DFT results

[HSE06] near-interface O vacancy with 2 N substituted for 2 O beside it, for amorphous SiO2 on amorphous InGaZnO4, 2.2 Å into the amorphous InGaZnO4 from interface 1 (remark: one site in one model; shallow levels aren't counted): stable charge state at the a-InGaZnO4 VBM = 2 e, stable charge state at the CBM of amorphous InGaZnO4 = 0.00 e
[TASK] Zn substituting for Al near the a-Al2O3/a-InGaZnO4 interface, 1.3 Å into the amorphous Al2O3 from interface 2, at a site bonded to 4 O (remark: one site in one model; shallow levels aren't counted): stable charge state at the a-InGaZnO4 VBM = 0.00 e, stable charge state at the CBM of amorphous InGaZnO4 = -1 e
[r2SCAN] Si on Hf's site near the interface of amorphous HfO2 on amorphous InGaZnO4, 2.6 Å into the amorphous HfO2 from interface 1 (remark: one site in one model; shallow levels aren't counted; includes a wider rearrangement of the stack): stable charge state at the a-InGaZnO4 VBM = 2 e, stable charge state at the CBM of amorphous InGaZnO4 = 0.00 e